First-principles data

| compound | space group | system | theory | E_form [eV] |
|---|---|---|---|---|
| Ca2ZnSn | P4/mmm | neutral Ca-on-Sn antisite, 32-atom cell, from the pure elements | r²SCAN | 1.76 |